* nickel monoaluminide in Pm-3m, No. 221, free-standing wire, 0.46 nm across and running along [100],, modeled as a periodic Al2Ni2 cell of 4 atoms: r²SCAN (remark: this method missed its lab check on elements' work functions; the relaxation wasn't fully converged; magnetic here, unlike the bulk, perhaps spuriously) work function 4.12 eV
* m-Hf0.5Zr0.5O2 (111) slab in vacuum (P21/c, 5 cation layers), 3 H2O adsorbed on each side of the slab per 49 Å² cell, alternating Hf and Zr cation planes: r2SCAN on r2SCAN+rVV10 geometries (remark: not checked against measurements; sensitive to the arrangement of H) magnitude of the vacuum potential step across the slab 0.04 eV
* amorphous multicomponent oxide with In, Ga and Zn cations in a mole ratio of 1:1:2, O atom (bonded to 1 In and 3 Zn; 3.53 Å from the defect) at interstitial H (charge +1; as a hydroxyl; nearest metals Zn at 2.5 Å, Zn at 2.6 Å, In at 2.8 Å, Zn at 2.8 Å and Zn at 2.9 Å): r²SCAN (remark: not checked against measurements; a learned potential made the glass; without the cell's charged background, about 0.2 eV higher per unit of positive charge; with the core hole its sign may differ) initial-state O 1s core-level binding energy shift relative to the O average in the defect-free film -0.16 eV, O 1s BE shift (initial state only, same atom, defective minus pristine) 0.12 eV
* vacancy of O at the 180° domain wall on (11-20) in R3c LiNbO3, on the Y wall with the defect in charge state +2 at (0.875, 0.25, 0.625) of the paraelectric parent's rhombohedral cell, one defect every 82 Å² of wall: LDA on r2SCAN+rVV10 geometries (remark: not checked against measurements; uncorrected for its images' field, which can attract the wall) trapping energy of the defect at the domain wall, positive if attractive 0.097 eV, abs(E_domain 1 − E_domain 2) of the defect 0.005 eV
* chlorinated monoclinic HfO2(-111), with 2.3 terminal Cl and 6.9 bridging Cl per nm², surface Cl atom (bonded to 2 Hf; 0.5 Å below the surface's top heavy atom; one of 6 alike): r2SCAN on r2SCAN+rVV10 geometries ground-state q_Bader(Cl) -0.65 e, Bader charge of Cl with the core hole (hole charge included) 0.03 e, initial-state ΔBE(Cl 2p3/2) range across like atoms (max − min) 0.32 eV
* anatase (titanium dioxide), Fe incorporated on the Ti sublattice, charge +1, spin 3/2, about D2d symmetry, nucleus: Ti with 6 O at 1.91 to 2.01 Å, 3.8 Å from the atom with the most spin, mean of 4 alike: HSE (remark: not checked against measurements; a lower, rearranged state exists) ⁴⁷Ti QCC 16.8 MHz, electric field gradient asymmetry parameter 0.08
* 4H-silicon carbide in P63mc, No. 186, Cu incorporated on the C sublattice, 4H polytype, C k site, charge state +3, Cu relaxed off-site, free-carrier scattering neglected, defect concentration 1×10²⁰ cm⁻³: PBEsol (partly with r2SCAN force constants) + T-matrix and Boltzmann transport (remark: the same calculation in r2SCAN missed its lab check on dopants that give free carriers; the defect's scattering is probably a little low; from a small supercell, whose images affect the defect strongly) mean defect-induced phonon scattering rate at 2 THz 2.5 ns⁻¹, mean defect-induced phonon scattering rate at 3 THz 480 ns⁻¹, mean defect-induced phonon scattering rate at 4 THz 150 ns⁻¹, mean defect-induced phonon scattering rate at 6 THz 60 ns⁻¹, mean defect-induced phonon scattering rate at 8 THz 150 ns⁻¹, mean defect-induced phonon scattering rate at 12 THz 170 ns⁻¹
* LiNi2Sn in Fm-3m: r²SCAN (remark: not checked against measurements; the lattice has imaginary phonons at 295 K in one or more functionals) areal ballistic conductance for transport normal to the (001) plane 1.00 ×10¹⁵ S/m², areal ballistic conductance for transport normal to the (110) plane 1.02 ×10¹⁵ S/m², areal ballistic conductance for transport normal to the (111) plane 1.05 ×10¹⁵ S/m², orientation-averaged ballistic conductance per unit area 1.02 ×10¹⁵ S/m²
* α-cristobalite SiO2(101) with single silanols (one OH per surface Si) at 4.9 per nm², reaction Sn-O-H* + Hf(NMe2)4 → Sn-O-Hf(NMe2)3* + HNMe2 (next cycle's ligand exchange; following O-H* + SnCl4 → O-SnCl3* + HCl and then O-SnCl3* + H2O → O-SnCl2(OH)* + HCl and then O-SnCl2(OH)* + H2O → O-SnCl(OH)2* + HCl and then O-SnCl(OH)2* + H2O → O-Sn(OH)3* + HCl; the grafted Sn is bonded to one O and one OH of the surface), 1.63 nm² supercell: RPBE//r2SCAN+rVV10 (remark: not checked against measurements) precursor-state adsorption energy before reaction (negative = bound) -0.31 eV
* ScAl7N8 in Cm, La on Al's site, an ordered alloy, on the 2a site with 4 N neighbours at a mean 1.91 Å: HSE (remark: less sure for a partly filled d or f shell; the host's gap may be too narrow) E(+/0) - E_VBM 0.55 eV, donor ionization energy (+/0) 4.83 eV
* indium gallium oxide (amorphous, 1 In per 5 Ga), Ga atom (bonded to 4 O and 1 H; to 4 O without the defect; 1.99 Å from the defect) at an O vacancy holding two H (charge 0; as two H on metals; the missing O was bonded to 3 Ga; nearest metals Ga at 2.0 Å, Ga at 2.0 Å, Ga at 2.5 Å, Ga at 3.2 Å and Ga at 3.6 Å): HSE06 on r2SCAN geometries (remark: such values missed their lab check; a learned potential made the glass) ⁷¹Ga quadrupole coupling C_Q (eQV_zz/h) 15.8 MHz
* gas-phase dissociative electron attachment e⁻ + Hf(MeCp)Me → HfMe + MeCp⁻: B2GP-PLYP-D3(BJ)//ωB97X-D3(BJ) (remark: not checked against measurements) thermochemical onset at 0 K 2.77 eV
* Si0.5Ge0.5(100)-(2×1), with one H on each dimer atom, etch step (*Si)2(*SiH)GeH + HCl(g) → (*Si)(*SiH)GeHCl + *SiH (HCl breaking the Ge-Si back bond), initial Ge site coordination: 1 H at 1.54 Å + 3 Si at 2.40/2.41/2.44 Å, A_cell = 1.22 nm²: rev-vdW-DF2//r2SCAN+rVV10 (remark: not checked against measurements; one random arrangement of the alloy; other bonds change too) reaction energy referenced to the separated reactants 1.43 eV
* gas-phase reaction Ru(tmm)(CO)2 + SiH(OSiH3)3 → RuH(Si(OSiH3)3)(tmm)(CO)2, second reactant: a molecular model of a hydride; surface modeled: silica; tmm: trimethylenemethane: PW6B95-D3(BJ)//ωB97X-D3(BJ) (remark: not checked against measurements; a species has a lower, rearranged form; the bond is only partly broken in the product) reaction enthalpy ΔHr (298 K) -115.0 kJ/mol
* (Ca, Ti)-codoped w-GaN with Ca on 8.33% and Ti on 8.33% of cation sites, zero external stress, random alloy modelled by one Ga40Ca4Ti4N48 SQS, no domain walls: HSE (remark: not checked against measurements) C11 309 GPa, C12 131 GPa, C13 105 GPa, C33 305 GPa, C44 84 GPa
* scission of chemisorbed SiClF into adsorbed SiCl and adsorbed F on CsCl-type RuSi(110) with Ru/Si termination: harmonic transition-state theory on optB88-vdW//rev-vdW-DF2 (remark: the same calculation in rev-vdW-DF2 missed its lab check on barriers) log10 of the forward rate coefficient in s⁻¹ at 200 °C 5.1, log10 of the forward rate coefficient in s⁻¹ at 300 °C 6.4, log10 of the forward rate coefficient in s⁻¹ at 400 °C 7.3, log10(k_rev/s⁻¹) at 300 °C, per site at unit coverages 11.7
* the reaction CHCCHCCH* → CHCCH* + CHC* on Si-terminated PtSi(011) (axes b < a < c): rev-vdW-DF2 (remark: not checked against measurements) ΔE_rxn (species adsorbed separately) 0.59 eV
* H-containing amorphous SiBCN (8 at.% H, simulated as Si28B24N54C8H10), reaction B-C + H2O → B-OH + H-C of one molecule with one B-C bond, local environment of one bond selected as typical: 1.55 Å long, 2 N and 1 C on the attacked B, 2 B and 2 Si on the outgoing C, whose other bonds lie at 99°, 111° and 118° to it: rev-vdW-DF2 on r2SCAN+rVV10 geometries (remark: not checked against measurements; the glass is a bond-switching model; this glass's gap and easiest reactions may be those of defects) reactant complex energy with respect to the isolated molecule and the empty glass -0.56 eV
* SrRu2As2 in I4/mmm, r2SCAN structure: PBEsol + Boltzmann transport with a constant relaxation time (remark: the same calculation in r2SCAN missed its lab check on Hall coefficients for a constant mean free path; the mean Hall coefficient's sign depends on the scattering that is assumed) ordinary low-field Hall coefficient RH for B ∥ a at 295 K (negative for electrons) 4.59 ×10⁻¹⁰ m³/C, initial slope dρ_H/dB of the ordinary Hall resistivity at 295 K for B ∥ c (negative if electron-like) -10.3 ×10⁻¹⁰ m³/C, ordinary Hall effect (OHE) coefficient averaged over orientations at 295 K (weak field, negative for electrons) -0.375 ×10⁻¹⁰ m³/C
* oxygen vacancy (V_O) in amorphous InGaZnO4 quenched at 270 K/ps, mean over samples: DD-PBE0 + transition-state theory with r2SCAN prefactors (remark: a learned potential made the glass; not checked against measurements) log₁₀ D_eff (cm² s⁻¹) at 100 °C, accounting for trapping in charge state 0, with the Fermi level at the conduction-band minimum -28.4, log₁₀ D_eff (cm² s⁻¹) at 200 °C, accounting for trapping in charge state 0, with the Fermi level at the conduction-band minimum -22.5, log₁₀ D_eff (cm² s⁻¹) at 300 °C, accounting for trapping in charge state 0, with the Fermi level at the conduction-band minimum -18.6, log₁₀ D_eff (cm² s⁻¹) at 400 °C, accounting for trapping in charge state 0, with the Fermi level at the conduction-band minimum -15.9
* monoclinic (P21/c) HfO2 with Ti on 9.38% of the cation sites, stress-free, one quasi-random Hf29Ti3O64 cell: HSE06 on r2SCAN+rVV10 geometries (remark: not checked against measurements) highest occupied electronic level measured from that of the polar Pca2_1 structure, with energies lined up at the anions 0.05 eV, CBM relative to the polar Pca21 phase's CBM, anion-aligned 0.00 eV
* magnesium oxide, N incorporated on the O sublattice paired with a missing O atom, most favourable atomic arrangement for each defect charge: HSE (remark: the supercell may bias an open shell's anisotropy; not checked against measurements) lowest eigenvalue of the elastic dipole tensor in charge state 0 (positive for lattice expansion) 4.8 eV, intermediate eigenvalue of the elastic dipole tensor in charge state 0 (positive for lattice expansion) 6.2 eV, P1 in the 0 charge state (elastic dipole principal values ordered P1 ≥ P2 ≥ P3, positive for dilatation of the crystal) 6.6 eV
* bcc Mo(110) / one sheet of graphene / bcc W(110) junction, stack given bottom to top, 8:11:8 coincidence cells, strain up to 2.3%, sequential in-plane rotations 11° then 11° of the close-packed rows relative to the layer below, sheet referenced to its zigzag rows: rev-vdW-DF2 (remark: the same calculation in r2SCAN missed its lab check; an idealized interface; a layer is distorted or partly rebuilt) work of adhesion (between the lower Mo and the graphene) 1.33 J/m², work of adhesion (between the graphene and the upper W) 1.04 J/m²
* ordered Mg0.125Zn0.875Se in F-43m, No. 216, Ti incorporated on the Mg sublattice, ordered alloy: DD-RSH-CAM (remark: a further charge may be stable; this method missed its lab check) most positive stable charge state 2 e, lower limit of the stable charge states 0.00 e